{"compound": "monoclinic Cu2Al2TeS3", "space_group": "C2", "system": "at T = 300 K", "method": "r2SCAN", "phonon frequency at which cumulative κ_lat reaches 50% of the total [1/cm]": 34, "phonon frequency at which cumulative κ_lat reaches 90% of the total [1/cm]": 60}